Calculated properties

Crystal  Symmetry  System  Theory  Remark  Result
the gas-phase dissociative electron attachment e⁻ + Mg(iPr)2 → Mg(iPr)⁻ + iPr  -  -  r2SCAN-D4//ωB97X-D3(BJ)  not checked against measurements  thermochemical threshold energy at 0 K 0.93 eV
HI(ads) → H(ads) + I(ads) on Mo(110) at 10.7 nm⁻² F precoverage  -  lateral cell area: 1.12 nm²  harmonic transition-state theory on optB88-vdW//rev-vdW-DF2  the same calculation in rev-vdW-DF2 missed its lab check on clean surfaces' barriers; the layer rearranges into a higher form than its reference, and a lower one may exist; the layer has a lower arrangement that the search missed; the saddle is mainly another motion than the bond's breaking  log10 of the backward rate constant in s⁻¹ (300 °C, per site at unit coverages) -4.4
amorphous In-Ga-Zn oxide (In:Ga:Zn = 5:1:6)  -  Zn atom (bonded to 4 O at 1.88 to 2.03 Å), defect-free, quenched sample 6  LAK on r2SCAN geometries  such values missed their lab check; a learned potential made the glass  quadrupole coupling C_Q of ⁶⁷Zn -22.8 MHz
corundum-type Ga2O3  -  F_{i} defect, net charge -1 e  PBEsol  -  on-site force constant of F (softest direction) 8.3 eV/Å²; on-site force constant of F (intermediate direction) 8.3 eV/Å²; on-site force constant of F (stiffest direction) 24.9 eV/Å²
clean p(2×2)-reconstructed Ge(100) surface with asymmetric dimers  -  band of the C-H stretch of CH3 bonded to N (the lower in wavenumber of 2 such; one mode per cell) at the reacting site after the step Hf(NEtMe)4 → Hf(NEtMe)3* + NEtMe*, A_cell = 1.3 nm²  rev-vdW-DF2  the product may have lower forms  mean length of the stretching bonds 1.114 Å
gaseous Ir(cod)  -  name: (1,5-cyclooctadiene)iridium  G0W0@ωB97X-D3(BJ)//ωB97X-D3(BJ)  not checked against measurements  binding energy of occupied level 13 (counted from the highest, with levels of like energy grouped) 12.3 eV; binding energy of occupied level 14 (counted from the highest, with levels of like energy grouped) 12.3 eV; binding energy of occupied level 15 (counted from the highest, with levels of like energy grouped) 12.7 eV; binding energy of occupied level 16 (counted from the highest, with levels of like energy grouped) 13.9 eV; binding energy of occupied level 17 (counted from the highest, with levels of like energy grouped) 14.4 eV; binding energy of occupied level 18 (counted from the highest, with levels of like energy grouped) 15.3 eV
elementary step Cu(hfac)(cod)* → Cu(cyclo[CCH2CH2CHCHCH2CH2CH])(hfac)* + H* on θ-CuAl2(001) (Al termination) precovered with 1.6 CH3CH(CH2)CH3/nm²  -  1.83 nm² cell, cod: 1,5-cyclooctadiene, hfac: hexafluoroacetylacetonate  optB88-vdW//rev-vdW-DF2  the same calculation in rev-vdW-DF2 missed its lab check on clean surfaces' barriers; the layer has a lower arrangement that the search missed; the barrier may be too high, as the path starts above the reactants' lowest state; the barrier may be too low, as DFT didn't follow the whole path  energy of the transition state relative to the gas-phase reactant -2.82 eV
ZrSiO4  I41/amd  H migration by the interstitial mechanism, path: the lowest for long-range travel, charge -1  HSE06  not checked against measurements  migration barrier 0.39 eV; migration volume (positive if pressure raises the barrier) -0.6 Å³; slope of the migration barrier with tensile biaxial strain in the (001) plane -12 meV/%; slope of the migration barrier with tensile strain under uniaxial stress along [100] -6 meV/%
Se vacancy with added NH near the interface of amorphous HfO2 on monolayer WSe2  -  1L-WSe2 side of interface 1, defect-interface separation 1.6 Å  HSE06+D3(BJ)  one site in one model; the passivant doesn't stay bonded at the defect; this method missed its lab check  transition level above valence band of monolayer WSe2 (0/-2) 1.71 eV
amorphous HfO2 and amorphous SiO2 between TiN(001) electrodes with 1.7 more O per nm²  -  Si atom (bonded to 3 O at 1.61 to 1.67 Å and 1 Si at 2.41 Å; 1.5 Å from the defect's centre; 4.2 Å into the amorphous SiO2 from the electrode's outer plane) at an O vacancy (4.1 Å into the amorphous SiO2 from the electrode's outer plane) in a stack  r2SCAN ΔSCF  atoms' shifts narrowly missed their lab check; one small model of the interface; the stack has a lower, rebuilt form; the shift's zero is unsure by a few tenths of an eV; the frozen core made Si's shifts 12% too large in test molecules  core-level Si 2p binding-energy shift (relative to the mean line 3 to 5.5 Å from the metal in the amorphous SiO2 without the defect) -0.19 eV
cleavage of SiHCl3* into SiHCl2* and Cl* on NiSi(111) with Ni/Si termination and 1.9 preadsorbed Cp per nm²  -  lateral cell area: 1.54 nm²  r2SCAN+rVV10//rev-vdW-DF2  not checked against measurements  reaction energy (each species adsorbed separately) -1.80 eV
(OH + H)/Si(100)-(2×1) (one pair per dimer, all OH on one side of the row)  -  Mo atom (in C12H31MoN4; bonded to 4 N, and to O of the surface) of reacted Mo(NtBu)2(NMe2)2 (turned into C12H31MoN4 (with H from the slab, on O)), coverage 0.42 × 10¹⁴ cm⁻²  r2SCAN on r2SCAN+rVV10 geometries  the surface is metastable, as it has a lower form; other products may be lower; less sure, as electrons probably drifted into a level that the hole pulls down  Bader charge of Mo (with the core hole, counting its charge) 1.99 e; adsorbate's gain of Bader electrons with the core hole (which overstates the charge transfer) 0.33
substitutional N on the Si site with added H near the HfO2/Si(001) interface  -  interface 2 (lower Si(001) face in contact with HfO2), 8.2 Å into the Si  HSE06  one site in one model; shallow levels aren't counted; the passivant doesn't stay bonded at the defect  stable charge across the gap of Si 0.00 e
amorphous indium gallium zinc oxide with an atomic ratio of In:Ga:Zn = 1:4:1  -  O atom (neighbours Ga at 1.85 Å (which has 4 O), Ga at 1.90 Å (5 O), In at 2.12 Å (6 O); 3.77 Å from the defect) at an O vacancy (charge +2; the missing O was bonded to 2 Ga and 1 Zn; nearest metals Zn at 2.0 Å, Ga at 2.4 Å, Ga at 3.0 Å, Zn at 3.5 Å and In at 3.6 Å)  HSE06 ΔSCF on r2SCAN geometries  not checked against measurements; a learned potential made the glass; without the cell's charged background, about 0.2 eV higher per unit of positive charge  core-level O 1s binding-energy shift (relative to its element's mean in the defect-free film) -0.48 eV
amorphous indium gallium zinc oxide with an atomic ratio of In:Ga:Zn = 2:1:2  -  O atom (bonded to 2 In, 1 Ga and 1 Zn; 3.51 Å from the defect) at interstitial H (charge -1; as a hydroxyl; nearest metals Zn at 2.5 Å, In at 2.8 Å, In at 3.0 Å, In at 3.1 Å and Zn at 3.2 Å)  r2SCAN  such values missed their lab check; a learned potential made the glass; metals trap two of the electrons, and in HSE06 such forms are almost never as stable as charge +1  quadrupole coupling C_Q of ¹⁷O -1.81 MHz; field-gradient asymmetry η 0.87
amorphous GeSe  -  reaction Ge-Se + H2O → Ge-OH + H-Se of one molecule with one Ge-Se bond, at one 2.52 Å bond picked for a low transition state, with the attacked Ge bonded to 3 Se, and the leaving Se to 2 Ge at an angle of 89° to the bond  PBE0-D3(BJ) on r2SCAN+rVV10 geometries  the same calculation in r2SCAN+rVV10 missed its lab check on reaction energies; a learned potential made the glass; the attacked bond doesn't fully break  reaction energy (from the free gas and the empty glass, negative if favourable) 0.40 eV
gaseous RuH(PF3)4  -  name: hydridotetrakis(trifluorophosphine)ruthenium  G0W0@ωB97X-D3(BJ)//ωB97X-D3(BJ)  not checked against measurements  binding energy of occupied level 19 (counted from the highest, with levels of like energy grouped) 19.7 eV; binding energy of occupied level 20 (counted from the highest, with levels of like energy grouped) 22.8 eV; binding energy of occupied level 21 (counted from the highest, with levels of like energy grouped) 38.6 eV; binding energy of occupied level 22 (counted from the highest, with levels of like energy grouped) 40.1 eV
Mo2N  I41/amd  Pd on N's site  RPBE on r2SCAN geometries  not checked against measurements; the host's order may not be its lowest; the perfect host can distort, which makes this less sure  solution energy (against bulk Pd and N2) 5.22 eV
amorphous HfAl2O5  -  reaction Hf-O + NH3 → Hf-NH2 + H-O of one molecule with one Hf-O bond, mean over 2 typical bonds  rev-vdW-DF2 on r2SCAN+rVV10 geometries  barely checked against measurements; a learned potential made the glass; probably about 0.2 eV too low, to judge by coupled cluster on molecules; the search is unsure in glasses with a metal; the molecule may have easier ways to react; at some sites the attacked bond doesn't fully break  transition-state energy (relative to the free gas and the empty glass) 2.64 eV
amorphous phase of CaMgSi2O6  -  reaction Si-O + NH3 → Si-NH2 + H-O of one molecule with one Si-O bond, reaction at Si in 4-fold O coordination, cleaving a representative 1.68 Å bond to O that is linked to 2 Si and 1 Ca at 89° and 124° to the cleaved bond  r2SCAN+rVV10  not checked against measurements; a learned potential made the glass; other bonds change too; the search is unsure in glasses with a metal; includes a lasting rearrangement of the glass  energy of the molecule beside the bond before it reacts (relative to the free gas and the empty glass) 1.41 eV
Sr/Sn co-substituted AlN in the layered hexagonal phase, kept flat, with cation-site fractions of 8.33% and 8.33%, respectively  -  zero stress, one Al40Sr4Sn4N48 special quasirandom structure (SQS)  r2SCAN+rVV10  -  mean Bader charge of Al 2.50 e; mean Bader charge of Sr 1.37 e; mean Bader charge of Sn 2.15 e; mean Bader charge of N -2.38 e
C  Fd-3m  Mg_{C} defect, charge state 0, 2 unpaired spins, defect concentration 1e20 cm⁻³  r2SCAN + T-matrix and Boltzmann transport  this method missed its lab check; leaves out scattering by the defect's spin or reorientation; rough, as its spin state depends on the k-points; rough, as a distortion around the defect is nearly unstable; sensitive to a small gap between the defect's levels  lattice thermal conductivity at 200 K 308 W/(m K); lattice thermal conductivity at 400 K 282 W/(m K); lattice thermal conductivity at 600 K 285 W/(m K)
P21/c Hf0.25Zr0.75O2 with 3.12% of the cations replaced by Ti  -  zero stress, one Zr24Hf7TiO64 special quasirandom structure (SQS)  r2SCAN+rVV10  -  monoclinic angle 99.2 degrees; volume per cation site 34.69 Å³
amorphous Al2O3 film on bixbyite-phase In2O3(001)  -  O atom (bonded to 3 Al at 1.82 to 1.93 Å; 2.8 Å from the defect's centre; 4.6 Å into the amorphous Al2O3 from the interface) at an O vacancy (charge 0; 1.9 Å into the amorphous Al2O3 from the interface) in a stack  r2SCAN ΔSCF on HSE06 geometries  atoms' shifts narrowly missed their lab check; one small model of the interface  core-level O 1s binding-energy shift (relative to the same atom without the defect) -0.02 eV
HfZrO4  Pc  Al on Zr's site next to Y on Zr's site, polar orthorhombic phase, Hf and Zr in alternate (001) planes, charge -1, spin 1/2, about C1 symmetry, nucleus: Hf with 7 O at 2.06 to 2.32 Å, 3.58 Å from the atom with the most spin  r2SCAN on HSE06 geometries  this charge is never the stable one  net spin on the atom (in its Voronoi cell) -0.001 electrons
beta-Si3N4 (0001) (clean surface)  -  W atom (in F3W; bonded to 3 F, and to 3 N of the surface) of the adsorbed product of the step WF5* → WF4* + F* (earlier: WF6 dissociates at its bond to F), coverage 0.67 × 10¹⁴ cm⁻²  PBEsol ΔSCF on r2SCAN+rVV10 geometries  its lab check passed, but had no case like this; the surface is metastable, as it has a lower form; its calibration, in a metal, may not carry over; the product may have lower forms; less sure, as electrons probably drifted into a level that the hole pulls down; less sure for a transition metal in a compound  core-level W 4f7/2 binding energy (from the vacuum level of the adsorbate-free surface, calibrated to one measured line) 40.45 eV
(chd)Ir* -> Ir* + chd* on iridium(100)  -  chd: 1,3-cyclohexadiene  harmonic transition-state theory on r2SCAN+rVV10//rev-vdW-DF2  the same calculation in rev-vdW-DF2 missed its lab check on barriers; the barrier may be too low, as DFT didn't follow the whole path; the saddle is mainly another motion than the bond's breaking  log10 of the forward rate constant in s⁻¹ (200 °C) 0.7; log10 of the forward rate constant in s⁻¹ (300 °C) 2.7; log10 of the forward rate constant in s⁻¹ (400 °C) 4.2; log10 of the backward rate constant in s⁻¹ (300 °C, per site at unit coverages) 2.4
cuprite Cu2O  -  vanadium dopant on a copper site  r2SCAN with HSE06 band edges  this method missed its lab check  highest stable charge 2 e; lowest stable charge -1 e
thermal ALD of Mo5Si3 on Si-terminated Mo5Si3(110) from MoOCl4, then Si2Cl6, then H2  -  doses: 10 Pa for 2 s then 100 Pa for 10 s then 100 Pa for 10 s, with 5 s purges  a mean-field microkinetic model on RPBE//rev-vdW-DF2 (worse than guessing on published processes)  this model missed its lab check; some by-products' volatility is assumed; saturation is unsure, as dense layers rebuild the surface; no growth of Mo5Si3, with solid MoCl2 favoured; that may be false, as this functional puts deposition too far uphill  net Mo growth per cycle (100 °C) 0.00 atoms/nm²; net Si growth per cycle (100 °C) -0.017 atoms/nm²
amine-functionalized monoclinic HfO2(001) bearing 3.8 bridging NH2 and 3.8 bridging OH groups per square nanometer  -  surface Hf atom (bonded to 5 O and N, and to O of the adsorbate; 1.2 Å below the adsorbate-free surface's top heavy atom) beside intact adsorbed iPrOH, coverage 0.95 × 10¹⁴ cm⁻²  PBEsol ΔSCF on r2SCAN+rVV10 geometries  its lab check passed, but had no case like this; the surface is metastable, as it has a lower form; less sure for a transition metal in a compound  core-level Hf 4f7/2 binding-energy shift (relative to the substrate's own line) -0.14 eV
gaseous IF3  -  name: iodine trifluoride  binary-encounter-Bethe (BEB) theory on G0W0 levels//ωB97X-D3(BJ)  not checked against measurements  total electron-impact ionization cross section at 100 eV 7.73 Å²; total electron-impact ionization cross section at 200 eV 6.82 Å²; total electron-impact ionization cross section at 500 eV 4.37 Å²; total electron-impact ionization cross section at 1000 eV 2.74 Å²
hexagonal La2O3  P-3m1  Hf on La's site next to a vacancy of La, in its lowest form at each charge  DD-r2SCAN  not checked against measurements  lowest principal value of the elastic dipole (positive if it expands the crystal) (charge -2, Fermi level at the valence band top) -1.4 eV; middle principal value of the elastic dipole (positive if it expands the crystal) (charge -2, Fermi level at the valence band top) 4.2 eV; highest principal value of the elastic dipole (positive if it expands the crystal) (charge -2, Fermi level at the valence band top) 5.5 eV